First-principles data

Q: What does r²SCAN+rVV10 give for a free-standing (111) slab of polar orthorhombic (Pca21) ZrO₂ with 5 cation layers (top and bottom surfaces each with 3 adsorbed HCl per 46 Å² cell, polar direction c) (remark: not checked against measurements; it may have no barrier to the lower form; sensitive to the arrangement of H; only metastable; the k-mesh can miss a band edge)?
A: The ionisation energy (polarization's positive face) is 5.99 eV, the ionisation energy (polarization's negative face) is 8.00 eV, the electron affinity (polarization's positive face) is 3.58 eV, the electron affinity (polarization's negative face) is 5.59 eV and the calculated band gap (counting any surface states) is 2.41 eV.